Calculated properties

Task: estimate the PET-OMat-S (machine-learned potential) result for C1 Ni6 Si2 (#189).
Answer: K0 218 GPa

Experimentally, Al (Fm-3m) has a shear modulus of 25 GPa (approximate), a Young's modulus of 70 GPa (thin rod), a Poisson's ratio of 0.34 (face-centered cubic) and a longitudinal speed of sound of 6420 m/s (298 K, rolled).
Q: What does LDA give for Al (aluminum) (#225)?
A: The electronic DOS in a window of about ±0.2 eV centered on the Fermi energy is 0.399 states/eV per atom, the ⟨vF⟩ is 14.20 10⁵ m/s, the polycrystalline shear modulus in the Voigt-Reuss-Hill approximation is 30.63 GPa, the modulus of elasticity (Hill average) is 81.97 GPa, the isotropic Poisson ratio (VRH) is 0.338 and the longitudinal sound velocity vl (polycrystalline) is 6.663 km s⁻¹.